Computed values

Fe2Ni9Rh (P4/mmm); r2SCAN with spin–orbit coupling; magnetocrystalline anisotropy constant: -1.67 MJ/m³; magnetocrystalline anisotropy energy: -0.13 meV per magnetic atom
orthorhombic RhPt2 (Immm); r2SCAN with spin–orbit coupling; magnetocrystalline anisotropy constant: 1.52 MJ/m³; magnetocrystalline anisotropy energy: 0.42 meV per magnetic atom; μ₀H_a: 7.3 T; dimensionless magnetic hardness (κ): 2.64; upper bound on (BH)_max: 54 kJ/m³
monoclinic TiV5 (C2/m); r2SCAN with spin–orbit coupling; magnetocrystalline anisotropy constant: 0.033 MJ/m³; magnetocrystalline anisotropy energy: 0.0036 meV per magnetic atom
cubic V6AuAs (Pm-3); r2SCAN with spin–orbit coupling; magnetocrystalline anisotropy constant: -0.53 MJ/m³; magnetocrystalline anisotropy energy: -0.062 meV per magnetic atom
monoclinic MgFeF5 (P21/c); r2SCAN with spin–orbit coupling; magnetocrystalline anisotropy constant: 0.0031 MJ/m³; magnetocrystalline anisotropy energy: 0.0016 meV per magnetic atom
tetragonal CoNiPd6 (P4/mmm); r2SCAN with spin–orbit coupling; magnetocrystalline anisotropy constant: 0.44 MJ/m³; magnetocrystalline anisotropy energy: 0.16 meV per magnetic atom; μ₀H_a: 2.1 T; dimensionless magnetic hardness (κ): 1.40; upper bound on (BH)_max: 56 kJ/m³
hexagonal Zr3Co2AuAl3 (P-62m); r2SCAN with spin–orbit coupling; magnetocrystalline anisotropy constant: -0.14 MJ/m³; magnetocrystalline anisotropy energy: -0.068 meV per magnetic atom
brackebuschite (Pb2MnV2O8(OH)); r2SCAN with spin–orbit coupling; magnetocrystalline anisotropy constant: 0.067 MJ/m³; magnetocrystalline anisotropy energy: 0.081 meV per magnetic atom; μ₀H_a: 0.70 T; dimensionless magnetic hardness (κ): 1.21; upper bound on (BH)_max: 11 kJ/m³